Calculations on ZrCo4Rh5 (space group P4/m) (double counting: fixed, bands: r2scan, kelvin: 600) with r2SCAN+DMFT at 600 K with a fixed double counting yield a spectral weight on magnetic ions normalised to the total at the poorer edge of the DMFT energy gap, assigned 0 if there is no gap or a broad band sets it of 0.00 %.

With r2SCAN+DMFT at 600 K with a fixed double counting, we obtain for Ti6NH (space group P-31c) a spectral weight on magnetic ions normalised to the total at the poorer edge of the DMFT energy gap, assigned 0 if there is no gap or a broad band sets it of 0.00 %.